Calculated properties

* alpha-quartz SiO2 (space group P3221), Mg on Si's site next to a vacancy of O, charge -1, spin 1/2, about C1 symmetry, nucleus: O with 1 Si at 1.56 Å and 1 Mg at 1.85 Å, 3.99 Å from the atom with the most spin: r2SCAN on HSE06 geometries (remark: in a test radical the isotropic part was over 25% off the all-electron value) a_iso(¹⁷O) -8.57 MHz, axial component of the ¹⁷O hyperfine tensor, (A∥ − A_iso)/2 -1.68 MHz